Computed values

When the band of the C-C stretch of CH bonded to two C (mixed with the skeletal bend at CH bonded to two C; bend of CH bonded to two C; the 4th highest in wavenumber of 4 such; one mode per cell) at the reacting site after the step O-H* + SiPh(OMe)3 → O-SiPh(OMe)2* + MeOH on (101) surface of α-cristobalite SiO₂ with 4.9 Q³ silanols/nm² (1.6 nm² cell) is calculated with GGA-PBEsol (remark: not checked against measurements; the product may have lower forms; rough, from few k-points), the per-cell infrared absorption intensity summed over x and y in the surface plane is 0.3 km/mol.
When the band of the symmetric C-H stretch of CH2 bonded to C and N (the lower in wavenumber of 2 such; one mode per cell) at the reacting site after the step O-H* + Hf(NEtMe)4 → O-Hf(NEtMe)3* + HNEtMe on OH/H-terminated Si(100)-(2×1) (one of each per dimer, all OH on the same side of the dimer row) (1.2 nm² cell) is calculated with rev-vdW-DF2 (remark: not checked against measurements; the product may have lower forms), the out-of-plane IR intensity per cell is 10 km/mol.
We ran GGA-PBEsol on the band of the scissor of NH2 bonded to Hf and Si (the higher in wavenumber of 2 such; one mode per cell) at the reacting site after the step N-H* + Hf(OMe)4 → N-Hf(OMe)3* + MeOH on β-Si3N4(0001) with 6.0 NH2 and 6.0 NH per nm² (1.5 nm² cell) (remark: not checked against measurements; the product may have lower forms) and found that its out-of-plane IR intensity per cell is 19 km/mol.